Simulation summary

| crystal | space group | case | functional | remark | result |
|---|---|---|---|---|---|
| trigonal Sr3Al3SiGeNbO14 | P3 | - | SevenNet-0 (machine-learned potential) | - | compression modulus 92 GPa |
| tetragonal LaRhGa | P4/nmm | - | GGA-PBEsol | - | compression modulus 72 GPa |
| orthorhombic RhAuCu14 | Amm2 | neutral vacancy on the copper sublattice (V_Cu) (site 7 of 7), 48 atoms/cell | HSE | - | near-Fermi-level density of states (DOS, window half-width ≈ 0.4 eV) 0.268 states/eV per atom |
| CdHg2Zn2Se5 | Imm2 | - | r²SCAN | - | V/N 27 A^3/atom |
| 6H-Ba4Ta2O9 | P6_3/m | oxygen-site silicon (Si_O) (5-fold site), site fraction 1/18 | HSE | - | calculated largest eigenvalue gap in the neighborhood of the Fermi level 2.408 eV; calculated energy gap between occupied and unoccupied states 1.517 eV |
| 1T-TaS2 | P-3m1 | tantalum-site indium (In_Ta), site fraction 1/9 | r2SCAN-L | - | near-Fermi-level density of states (DOS, window half-width ≈ 0.4 eV) 0.448 states/eV per atom |
| tetragonal ordered Hf0.2Ti0.8N | I4/mmm | hafnium-site bismuth (Bi_Hf), site fraction 1/5 | r²SCAN | - | near-Fermi-level density of states (DOS, window half-width ≈ 0.4 eV) 0.419 states/eV per atom |
| orthorhombic ordered ZnSe0.75Te0.25 | Amm2 | neutral vacancy on the zinc sublattice (V_Zn) (next to 2 Se and 2 Te), 32-atom simulation cell, with respect to the elemental phases | GGA-PBEsol | - | defect formation enthalpy ΔHf 2.4 eV |
| BaSrNi2Zn2Ge4 | C222 | - | GAM | - | calculated VBM–CBM gap 0.0 eV |
| tetragonal Y2Ni2Sn | P4/mbm | (100) face, 10.9 Å slab | MS-B86bl | - | near-Fermi-level density of states (DOS, window half-width ≈ 0.2 eV) 0.541 states/eV per atom |
| monoclinic Ti3V2N4 | C2/m | (001) face, 18.6 Å slab | r2SCAN+D3(BJ)-ATM | - | electron work function 3.8 eV |
| monoclinic In3GaAl4SbAs7 | Pm | - | HSE | - | mixing energy relative to In3GaAl4Sb8 and In3GaAl4As8 in the Pm structure 24.41 meV per atom |
| hexagonal LiAuC2 | P-6m2 | (11-20) face, 5.6 Å slab | r²SCAN | - | calculated smallest direct gap 1.720 eV |
| V4W5 | I4/mmm | neutral W-on-V antisite, 27-atom cell | vdW-DF2 | - | near-Fermi-level density of states (DOS, window half-width ≈ 0.4 eV) 0.720 states/eV per atom |
| rhombohedral ZrNb3C3 | R3m | - | HSE | doubtful: it includes the strain energy of another functional's geometry | formation energy per atom -0.7 eV atom⁻¹ |
| monoclinic Sr2Ag2Ga | C2/c | (100) face, 15.0 Å slab | GGA-PBEsol | doubtful | near-Fermi-level density of states (DOS, window half-width ≈ 0.2 eV) 0.604 states/eV per atom |
| AuCu4Zn4 | I4/mmm | Hg substituting for Zn, 1 in 12 | HSE | - | ΔE_sub 0.6 eV |
| tetragonal In3O4 | I4_1/amd | indium-site silicon (Si_In) (4-fold site), site fraction 1/12 | BEEF-vdW | - | near-Fermi-level density of states (DOS, window half-width ≈ 0.4 eV) 0.131 states/eV per atom |
| BaCaCdAsBi | Cmc21 | - | SevenNet-0 (machine-learned potential) | - | compression modulus 25 GPa |
| tetragonal Rb2KMnF6 | I4/m | neutral vacancy on the fluorine sublattice (V_F) (4-fold site), 30-atom simulation cell, with respect to the elemental phases | r2SCAN+rVV10 | doubtful: it includes the strain energy of another functional's geometry | defect formation enthalpy ΔHf 4.3 eV |
| tetragonal BaSrSn2N4 | I-4 | - | B1WC | - | V/N 17 A^3/atom |
| tetragonal TaPt9Ga2 | P4/mmm | neutral interstitial nitrogen (N_i), 24-atom simulation cell, with respect to the elemental phases | r²SCAN | - | defect formation enthalpy ΔHf 3.6 eV |
| orthorhombic Hf2TiNi4Ge4 | Immm | neutral vacancy on the germanium sublattice (V_Ge) (9-fold site), 33-atom simulation cell, with respect to the elemental phases | SevenNet-l3i5 (machine-learned potential) | - | defect formation enthalpy ΔHf 1.7 eV |
| MgSiO3 post-perovskite | Cmcm | silicon-site gallium (Ga_Si), site fraction 1/6 | GGA-PBEsol | - | M_tot per cell 0.984 μB; largest atomic spin magnetic moment 0.093 μB |
| cubic Ba3RaF8 | Pm-3m | - | r2SCAN+D3(BJ) | - | electron effective mass 0.50 mₑ |
| monoclinic ordered Cd0.2Hg0.8S | Cm | (010) face, 4.2 Å slab | HSEsol | - | calculated VBM–CBM gap 2.2 eV |
| NbV4Pt5 | P4/mmm | Fe substituting for Pt (site 3 of 3), 10% Fe | r²SCAN | - | unit-cell parameter a 2.706 Å; cell parameter along the c axis 19.40 Å; doped-site bond distance d_avg, averaged over the 12 nearest neighbours 2.645 Å; change in cell volume per atom -1.574 % |
| Au2SnBi2 | P21/m | (010) surface, 8.6 Å film | OFR2 | doubtful: it includes the strain energy of another functional's geometry | E_surf 0.4 J m-2 |
| cubic Mn8Co3NiAl4 | P-43m | - | PET-OMat-S (machine-learned potential) | - | Voigt–Reuss–Hill shear modulus 93.69 GPa; isotropic Young's modulus in the Voigt–Reuss–Hill (VRH) scheme 225.8 GPa; frequency of the highest optical mode at Γ in the computed cell 374.0 cm⁻¹; Voigt-Reuss-Hill Poisson ratio ν_VRH 0.205; longitudinal wave velocity of the polycrystalline aggregate 6.035 km/s; vt (polycrystal) 3.677 km/s |
| FrGaSSe | P-1 | (110) surface, 10.6 Å film | GGA-PBEsol | - | calculated smallest direct gap 2.433 eV |
| HfCoAl2 | - | (001)-cut slab, approximately 13 Å thick, indexed in the unit cell of the ordered structure | HSE | - | calculated VBM–CBM gap 0.0 eV |
| AgCuIn2Sn2S8 | Imm2 | - | HSE | - | calculated largest eigenvalue gap in the neighborhood of the Fermi level 1.440 eV; calculated energy gap between occupied and unoccupied states 1.440 eV |